{"compound": "HZO", "space_group": "Pc", "system": "V_O defect, polar orthorhombic phase, Hf and Zr in alternate (001) planes, charge +1, spin 1/2, on the O site with 1 Hf and 2 Zr at a mean 2.11 Å, about C1 symmetry, nucleus: Zr with 6 O at 2.01 to 2.25 Å, 3.94 Å from the atom with the most spin", "method": "r²SCAN on HSE06 geometries", "remark": "the isotropic part lacks core polarization; in a test radical the isotropic part was over 25% off the all-electron value", "axial ⁹¹Zr hyperfine coupling b (A∥ = a + 2b) [MHz]": -8.29}
{"compound": "monoclinic ZrO2", "space_group": "P21/c", "system": "vacancy of O next to a vacancy of Zr, charge -3, spin 1/2, on the O site with 3 Zr at a mean 2.09 Å, about C1 symmetry, nucleus: Zr with 7 O at 2.06 to 2.28 Å, 3.39 Å from the atom with the most spin", "method": "hybrid DFT (HSE06)", "remark": "hardly checked against measurements for such a metal; the orbital term is left out, and may be large; the isotropic part lacks core polarization", "axial ⁹¹Zr hyperfine coupling b (A∥ = a + 2b) [MHz]": 0.58}